hafnium dioxide [Pca2_1], Sr–vacancy complex (SrHf–VO), charge +1, spin 1/2, on the O site with 3 Hf at a mean 2.10 Å, about C1 symmetry, nucleus: Hf with 7 O at 2.09 to 2.24 Å, 3.79 Å from the atom with the most spin by DD-PBE0 on HSE06 geometries (remark: this charge is never the stable one; the electron may be partly the host's own; the isotropic part lacks core polarization) => isotropic ¹⁷⁷Hf hyperfine coupling a -10.2 MHz, axial ¹⁷⁷Hf hyperfine coupling b (A∥ = a + 2b) 1.12 MHz
hafnium zirconate [Pc], F–La complex (FO–LaZr), polar orthorhombic phase, Hf and Zr in alternate (001) planes, charge +1, spin 1/2, on the O site with 2 Hf and 1 Zr at a mean 2.11 Å, about C1 symmetry, nucleus: Hf with 7 O at 2.01 to 2.33 Å, 2.09 Å from the atom with the most spin by HSE06 (remark: a lower, rearranged state exists; the isotropic part lacks core polarization) => isotropic ¹⁷⁷Hf hyperfine coupling a -24.7 MHz, axial ¹⁷⁷Hf hyperfine coupling b (A∥ = a + 2b) -1.03 MHz